Computed values

When HfCrSi<sub>2</sub> (hafnium chromium silicide) (space group Pbam, No. 55) is calculated with r²SCAN, the electrons per atom (filled shells, Hf 5d) is 3.2, the band centre from the Fermi level (filled shells, Hf 5d) is -3.01 eV, the electrons per atom (filled shells, Cr 3d) is 5.4, the band centre from the Fermi level (filled shells, Cr 3d) is -2.12 eV, the electrons per atom (filled shells, Si 3p) is 2.8 and the band centre from the Fermi level (filled shells, Si 3p) is -3.91 eV.
We ran r2SCAN+rVV10 on C<sub>13</sub>H<sub>9</sub>NO<sub>6</sub> (space group P-1, No. 2) and found that its electrons per atom (filled shells, N 2p) is 1.9 and its band centre from the valence band top (filled shells, N 2p) is -8.01 eV.
When Mg11Mn2O13 (space group Immm) is calculated with r2SCAN+U, the electrons per atom (filled shells, Mn 3d) is 5.2, the band centre from the valence band top (filled shells, Mn 3d) is -2.60 eV, the electrons per atom (filled shells, O 2p) is 5.5 and the band centre from the valence band top (filled shells, O 2p) is -3.81 eV.
When Bi<sub>2</sub>Sn<sub>2</sub>S<sub>5</sub> (bismuth tin sulfide) (space group P-3m1, No. 164) is calculated with r2SCAN+rVV10, the electrons per atom (filled shells, S 3p) is 4.6 and the band centre from the valence band top (filled shells, S 3p) is -3.15 eV.
When CrPaO<sub>4</sub> (chromium protactinium oxide) (space group Pbcn, No. 60) is calculated with r2SCAN+U, the electrons per atom (filled shells, Cr 3d) is 4.1, the band centre from the valence band top (filled shells, Cr 3d) is -2.03 eV, the electrons per atom (filled shells, Pa 6d) is 1.5, the band centre from the valence band top (filled shells, Pa 6d) is -4.13 eV, the electrons per atom (filled shells, Pa 5f) is 1.5 and the band centre from the valence band top (filled shells, Pa 5f) is -2.68 eV.
When CuHgMn<sub>2</sub>O<sub>6</sub> (copper mercury manganese oxide) (space group C2/m, No. 12) is calculated with r2SCAN+U, the electrons per atom (filled shells, Cu 3d) is 9.2, the band centre from the valence band top (filled shells, Cu 3d) is -3.40 eV, the electrons per atom (filled shells, Hg 5d) is 9.7, the band centre from the valence band top (filled shells, Hg 5d) is -6.71 eV, the electrons per atom (filled shells, Mn 3d) is 4.8 and the band centre from the valence band top (filled shells, Mn 3d) is -4.52 eV.
When YZn2Ga3 (space group P-1) is calculated with r²SCAN, the electrons per atom (filled shells, Ga 4p) is 2.6 and the band centre from the Fermi level (filled shells, Ga 4p) is -3.33 eV.
When BaHf(PO4)2 (space group P-3m1) is calculated with r²SCAN, the electrons per atom (filled shells, O 2p) is 5.1 and the band centre from the valence band top (filled shells, O 2p) is -2.61 eV.
When Yb<sub>3</sub>Co intermetallic (space group Pnma, No. 62) is calculated with r²SCAN, the electrons per atom (filled shells, Yb 5d) is 1.7, the band centre from the Fermi level (filled shells, Yb 5d) is -1.55 eV, the electrons per atom (filled shells, Yb 4f) is 13.7, the band centre from the Fermi level (filled shells, Yb 4f) is -0.42 eV, the electrons per atom (filled shells, Co 3d) is 7.9 and the band centre from the Fermi level (filled shells, Co 3d) is -1.70 eV.
We ran r²SCAN on Hf<sub>2</sub>Pd<sub>3</sub>Zn intermetallic (space group P4mm, No. 99) and found that its electrons per atom (filled shells, Hf 5d) is 3.0, its band centre from the Fermi level (filled shells, Hf 5d) is -2.79 eV, its electrons per atom (filled shells, Pd 4d) is 9.2, its band centre from the Fermi level (filled shells, Pd 4d) is -3.65 eV, its electrons per atom (filled shells, Zn 3d) is 9.9 and its band centre from the Fermi level (filled shells, Zn 3d) is -7.65 eV.
We ran r²SCAN on Ac<sub>2</sub>O<sub>2</sub>Te (space group I4/mmm, No. 139) and found that its electrons per atom (filled shells, Ac 6d) is 1.3, its band centre from the valence band top (filled shells, Ac 6d) is -2.87 eV, its electrons per atom (filled shells, Ac 5f) is 0.4, its band centre from the valence band top (filled shells, Ac 5f) is -2.35 eV, its electrons per atom (filled shells, O 2p) is 4.6 and its band centre from the valence band top (filled shells, O 2p) is -2.87 eV.
When ScZrAu intermetallic (space group Cmcm, No. 63) is calculated with r²SCAN, the electrons per atom (filled shells, Sc 3d) is 1.8, the band centre from the Fermi level (filled shells, Sc 3d) is -1.89 eV, the electrons per atom (filled shells, Zr 4d) is 3.2, the band centre from the Fermi level (filled shells, Zr 4d) is -1.48 eV, the electrons per atom (filled shells, Au 5d) is 9.6 and the band centre from the Fermi level (filled shells, Au 5d) is -5.19 eV.
When Heusler SnPd<sub>2</sub>Er is calculated with r²SCAN, the electrons per atom (filled shells, Er 5d) is 2.1, the band centre from the Fermi level (filled shells, Er 5d) is -3.02 eV, the electrons per atom (filled shells, Pd 4d) is 9.3, the band centre from the Fermi level (filled shells, Pd 4d) is -3.33 eV, the electrons per atom (filled shells, Sn 5s) is 1.3 and the band centre from the Fermi level (filled shells, Sn 5s) is -8.00 eV.
When C<sub>19</sub>H<sub>15</sub>O<sub>2</sub>P (space group P-1, No. 2) is calculated with r2SCAN+rVV10, the electrons per atom (filled shells, C 2p) is 2.8, the band centre from the valence band top (filled shells, C 2p) is -4.94 eV, the electrons per atom (filled shells, H 1s) is 0.7, the band centre from the valence band top (filled shells, H 1s) is -6.13 eV, the electrons per atom (filled shells, P 3p) is 2.8 and the band centre from the valence band top (filled shells, P 3p) is -2.75 eV.
When La<sub>2</sub>FeIr<sub>3</sub>As<sub>4</sub> (lanthanum iron iridium arsenide) (space group P-4m2, No. 115) is calculated with r²SCAN, the electrons per atom (filled shells, La 5d) is 2.2, the band centre from the Fermi level (filled shells, La 5d) is -2.96 eV, the electrons per atom (filled shells, La 4f) is 0.2, the band centre from the Fermi level (filled shells, La 4f) is -1.87 eV, the electrons per atom (filled shells, Fe 3d) is 6.7 and the band centre from the Fermi level (filled shells, Fe 3d) is -2.80 eV.
We ran r2SCAN+U on FeDyGe<sub>2</sub>O<sub>7</sub> (space group C2/m, No. 12) and found that its electrons per atom (filled shells, Dy 5d) is 1.1, its band centre from the valence band top (filled shells, Dy 5d) is -2.95 eV, its electrons per atom (filled shells, Fe 3d) is 5.6, its band centre from the valence band top (filled shells, Fe 3d) is -5.41 eV, its electrons per atom (filled shells, Ge 4s) is 0.5 and its band centre from the valence band top (filled shells, Ge 4s) is -7.17 eV.
We ran r2SCAN+rVV10 on C<sub>18</sub>H<sub>12</sub>ClN<sub>2</sub>O<sub>2</sub>Rh (space group P-1, No. 2) and found that its electrons per atom (filled shells, N 2p) is 2.8, its band centre from the valence band top (filled shells, N 2p) is -6.72 eV, its electrons per atom (filled shells, H 1s) is 0.7, its band centre from the valence band top (filled shells, H 1s) is -6.38 eV, its electrons per atom (filled shells, Rh 4d) is 8.0 and its band centre from the valence band top (filled shells, Rh 4d) is -2.63 eV.
When La<sub>6</sub>Pd<sub>2</sub>Sn intermetallic (space group Immm, No. 71) is calculated with r²SCAN, the electrons per atom (filled shells, La 5d) is 2.1, the band centre from the Fermi level (filled shells, La 5d) is -1.48 eV, the electrons per atom (filled shells, La 4f) is 0.1, the band centre from the Fermi level (filled shells, La 4f) is -1.51 eV, the electrons per atom (filled shells, Pd 4d) is 9.2 and the band centre from the Fermi level (filled shells, Pd 4d) is -3.58 eV.
When Na2CaZnBi2 (space group Pmc21) is calculated with r2SCAN+rVV10, the electrons per atom (filled shells, Zn 3d) is 10, the band centre from the Fermi level (filled shells, Zn 3d) is -7.46 eV, the electrons per atom (filled shells, Bi 6s) is 1.8, the band centre from the Fermi level (filled shells, Bi 6s) is -10.75 eV, the electrons per atom (filled shells, Bi 6p) is 4.7 and the band centre from the Fermi level (filled shells, Bi 6p) is -2.00 eV.
We ran r²SCAN on SrPt5Ga3 (space group Cmcm) and found that its electrons per atom (filled shells, Pt 5d) is 9.0, its band centre from the Fermi level (filled shells, Pt 5d) is -3.28 eV, its electrons per atom (filled shells, Ga 4s) is 1.3, its band centre from the Fermi level (filled shells, Ga 4s) is -7.07 eV, its electrons per atom (filled shells, Ga 4p) is 2.3 and its band centre from the Fermi level (filled shells, Ga 4p) is -3.76 eV.
We ran r2SCAN+rVV10 on Ba2Ag3ZnBi4 (space group P-4m2) and found that its electrons per atom (filled shells, Ba 5p) is 6.0, its band centre from the Fermi level (filled shells, Ba 5p) is -14.30 eV, its electrons per atom (filled shells, Ag 4d) is 9.9, its band centre from the Fermi level (filled shells, Ag 4d) is -5.08 eV, its electrons per atom (filled shells, Zn 3d) is 10 and its band centre from the Fermi level (filled shells, Zn 3d) is -7.76 eV.
We ran r²SCAN on Mg<sub>2</sub>MnIr<sub>5</sub>B<sub>2</sub> (magnesium manganese iridium boride) (space group P4/mbm, No. 127) and found that its electrons per atom (filled shells, Mn 3d) is 5.5, its band centre from the Fermi level (filled shells, Mn 3d) is -2.90 eV, its electrons per atom (filled shells, Ir 5d) is 8.1, its band centre from the Fermi level (filled shells, Ir 5d) is -3.27 eV, its electrons per atom (filled shells, B 2p) is 2.6 and its band centre from the Fermi level (filled shells, B 2p) is -5.37 eV.
When Ta<sub>4</sub>FeGe<sub>3</sub> (tantalum iron germanide) (space group I4/mcm, No. 140) is calculated with r²SCAN, the electrons per atom (filled shells, Ge 4p) is 3.0 and the band centre from the Fermi level (filled shells, Ge 4p) is -4.35 eV.
We ran r2SCAN+rVV10 on BaZnBiF (barium zinc bismuth fluoride) (space group P4/nmm, No. 129) and found that its electrons per atom (filled shells, Ba 5p) is 6.0, its band centre from the Fermi level (filled shells, Ba 5p) is -13.80 eV, its electrons per atom (filled shells, Zn 3d) is 10, its band centre from the Fermi level (filled shells, Zn 3d) is -7.52 eV, its electrons per atom (filled shells, Bi 6s) is 1.9 and its band centre from the Fermi level (filled shells, Bi 6s) is -10.98 eV.